otherwise H-terminated Si(001)-2×1, band of the bend of GeH bonded to three Si (2 modes per cell) at the reacting site before the step I* + H* → HI(g) (at facing atoms of two dimer rows (Si-I and Ge-H)), 2.4 nm² supercell
functional: r2SCAN+rVV10
lowest harmonic normal-mode frequency within the band: 560 cm⁻¹
harmonic vibrational frequency of the band's highest mode: 567 cm⁻¹

β-Si3N4(0001) with 6.0 NH2 and 6.0 NH per nm², band of the symmetric N-C stretch of CH3 bonded to N (mixed with the rock of CH3 bonded to N; 2 modes per cell) at the reacting site after the step N-H* + HfCp(NMe2)3 → N-Hf(C5H5)(NMe2)2* + HNMe2, 1.5 nm² cell
functional: r2SCAN+rVV10
remark: such values missed their lab check in r2SCAN+rVV10; the product may have lower forms
lowest harmonic normal-mode frequency within the band: 962 cm⁻¹
harmonic vibrational frequency of the band's highest mode: 977 cm⁻¹
harmonic frequency (E ⊥ surface): 973 cm⁻¹
IR frequency in the harmonic approximation, with the E-field along the surface: 968 cm⁻¹